Computed values

We ran transition-state theory on rev-vdW-DF2//r2SCAN+rVV10 (no better than guessing on published processes) on the initial uptake of MoOCl4 after the inhibitor pyridine (100 Pa; a layer with a one-molecule gap in each cell wherever it stays) on clean TiN(100) vs. a-Al2O3 with 7.2 OH/nm² (precursor supplied at 10 Pa) (remark: this method missed its lab check on sticking probabilities; first steps on ideal surfaces, not a film's selectivity; one patch of a glass that a learned potential made; the limits are for a further step that takes 1 s or no time; the slab has a lower form; this approach missed its lab check on selectivity; uptake on TiN(100) may be too high) and found that its lower bound of log10 of the TiN(100)-to-Al2O3 uptake-rate ratio at 400 °C is -3.7 and its upper bound on log10(r_TiN(100)/r_Al2O3) at 400 °C is 0.0.